crystal; system; theory; remark; minimum Ti–Si bond length [Å]; longest Ti–Si bond [Å]; interatomic distance of the Ti-F bond (substrate to adsorbate) [Å]
bare (001) surface of C54-TiSi2; "surface Ti atom (bonded to 8 Si, and to F of the adsorbate; 0.1 Å above the adsorbate-free surface's top heavy atom; one of 2 alike) beside intact adsorbed BF3, coverage 0.64 per nm²"; r²SCAN+rVV10; "the thin slab distorts; the surface is metastable, as it has a lower form"; 2.59; 2.85; 2.20